DFT results

Fe3Co2Ni7 (P-4m2), +2.4% biaxial strain in the (001) plane / MEAM (force field) / energy relative to the unstrained cell 10.12 meV/atom / mean in-plane stress, positive in tension 5.706 GPa
Hg2SnSe2Te (Immm) / MACE-MPA-0 (machine-learned potential) (remark: without LO-TO splitting) / highest zone-center phonon 116 cm⁻¹